Calculated properties

Rb3FeO3 [C2/m]
functional: mBEEF
largest local magnetic moment (spin contribution): 3.878 μ_B

HfTi2Ge2 [P4/mbm]
functional: hybrid DFT (HSE06)
remark: doubtful: it includes the strain energy of another functional's geometry
enthalpy of formation: -0.7 eV atom⁻¹